Computed values

B3LYP+SOC run on CdRb2F2Br2 [I4/mmm, #139], on the lattice of Rb2CdF2Cl2 finished: theoretical smallest valence-to-conduction band gap at the same k-point = 4.618 eV
rVV10 run on PtZrHfS6 [P3m1, #156] finished: mh* (harmonic average over directions) = 0.858 m₀, isotropic shear modulus μ (Hill approximation) = 27.88 GPa, E_VRH = 68.92 GPa, second-order elastic constant C11 = 148.7 GPa, second-order elastic constant C12 = 34.49 GPa
PBEsol run on WMoSc2Mg2O8 [C2/m, #12], +1.5% uniaxial strain along [010] (remark: not the ground state) finished: average volume per atom = 11.4 Å^3/atom
SCAN+rVV10 run on NiPtHf2Ge2 [R3m, #160] finished: me* = 0.66 m₀
AM05 run on CaBi2TiO6 [R3], at 6 GPa finished: average volume per atom = 13.2 Å^3/atom
MACE-MPA-0 (machine-learned potential) run on Al3NiSc3Si2 [P-62m, #189] finished: wavenumber of the lowest-lying optical phonon at the Brillouin zone centre (negative if imaginary) = 138.8 cm⁻¹
r2SCAN-L run on ZnZr2Sn [I4/mmm] finished: DOS within ~0.2 eV of EF = 0.622 states/eV per atom, mean magnitude of the group velocity on the Fermi surface = 4.465 10⁵ m/s
HSE06 run on double perovskite MgBa2TeO6 finished: theoretical electronic band gap = 4.07 eV
N12 run on PdRbCsCl4 [Pmmm, #47] finished: Debye temperature from elastic constants = 138.9 K
r2SCAN run on NiCsH [Cmcm, #63], on the lattice of FrNiH finished: mean NN distance = 2.128 Å, mean Cs-site bond distance (CN = 6) = 3.277 Å
PET-OMAD-S (machine-learned potential) run on Zn3BeSeTe3 [Cm, #8] finished: isotropic shear modulus μ (Hill approximation) = 26.54 GPa, E_VRH = 68.39 GPa, isotropic Poisson ratio (VRH) = 0.288, speed of sound (longitudinal, polycrystalline) = 4.019 km/s, isotropic aggregate VS = 2.192 km/s, Debye temperature from elastic constants = 248.7 K
PBEsol run on Mg5SSeTe3 [R3m], +1.6% uniaxial strain along [0001], other dimensions held finished: wavenumber of the lowest-lying optical phonon at the Brillouin zone centre (negative if imaginary) = 26.69 cm⁻¹, average high-frequency dielectric constant = 5.279, n∞ (orientational average) = 2.298, ne − no = -0.005
SevenNet-l3i5 (machine-learned potential) run on AuPtCa2N [P4/mmm, #123] finished: second-order elastic constant C44 = 24.29 GPa, isotropic Poisson ratio (VRH) = 0.301, speed of sound (longitudinal, polycrystalline) = 3.809 km/s, isotropic aggregate VS = 2.033 km/s, Debye temperature from elastic constants = 249.1 K
r2SCAN+D3(BJ)+SOC run on Ga3Al2P5 [I-4m2] finished: average volume per atom = 20.1 Å^3/atom
r2SCAN run on CrNb5 [Cmmm, #65], -3.6% biaxial strain in the (010) plane finished: longest Cr bond length in the first coordination shell = 2.755 Å, perpendicular strain ε⊥ along the (010) normal = 6.000 %
rVV10 run on TiZr2S3H3I3 [Cm, #8] (remark: without LO-TO splitting) finished: maximum zone-center phonon frequency (no LO-TO splitting) = 1113 cm⁻¹
HSEsol run on Zr2Hf2As [P-3m1, #164] finished: theoretical electronic band gap = 0.00 eV
HSE06+D3 run on CH4 [C2/c, #15] finished: cell length a = 7.244 Å, lattice constant b = 3.851 Å, lattice constant c = 7.122 Å, ρ_calc = 0.591 g/cc, mean NN distance = 1.088 Å, β (conventional cell) = 114.9 °
PET-MAD-S 1.6 (machine-learned potential) run on LiAgGa2S4 [I-42m] finished: average volume per atom = 20.6 Å^3/atom
r2SCAN run on Zn3MgSe2Te2 [Cm, #8] finished: ΔEf = -0.83 eV atom⁻¹
B1WC run on GeSi3 [P3m1], at 2 GPa finished: theoretical electronic band gap = 1.04 eV
HSE06 run on Ru5CoW2 [I4/mmm, #139] finished: K0 = 344 GPa
RPA@r2SCAN run on NiCu4 [I4/m] finished: ΔEf = 0.01 eV atom⁻¹
MACE-MPA-0 (machine-learned potential) run on Bi3Ga3Te4Se2 [P-1, #2] finished: ΔEf = -0.27 eV atom⁻¹